According to DFT (r2SCAN), tin diselenide (SnSe2) in Fd-3m (temperature: 600) has a r2SCAN BTE lattice thermal conductivity along c at 600 K of 1.87 W/m-K.

At the r²SCAN+rVV10 level, zinc-blende magnesium oxide (temperature: 600) shows a r2SCAN BTE lattice thermal conductivity along c at 600 K of 59.22 W/m-K.